DFT results

We ran DFT-LDA on cubic sodium selenoantimonate (biaxial ε_∥ = +2%, (001) plane) and found that its theoretical band-gap energy is 0.80 eV.